thermal atomic layer deposition of ruthenium on Ru(10-15) from Ru(chd)(CO)₃, O₃ and H₂ dosed in that order, doses: 10 Pa for 2 s then 100 Pa for 10 s then 100 Pa for 10 s, with 5 s purges, chd: 1,3-cyclohexadiene; a mean-field microkinetic model on optB88-vdW//rev-vdW-DF2 (worse than guessing on published processes) (remark: this model missed its lab check; every site acts as a step edge in the model; the precursor already loosens a ligand as it lands; the model has no sink for the precursor's carbon, so any that stays limits growth; saturation is unsure, as dense layers rebuild the surface; unlimited, CVD-like growth from an endless supply of gas, with solid C favoured); net areal density of Ru atoms added per cycle at 200 °C: 190 atoms/nm²; net areal density of Ru atoms added per cycle at 300 °C: 12000 atoms/nm²; net areal density of Ru atoms added per cycle at 400 °C: 15000 atoms/nm²